First-principles data

Calculations on AlMoTaTi [F-43m] with GGA-PBEsol yield an E_form of -0.2 eV atom⁻¹. Calculations on PbCrLa3O8 [Cmcm] with PBE+U yield an E_form of -3.0 eV atom⁻¹.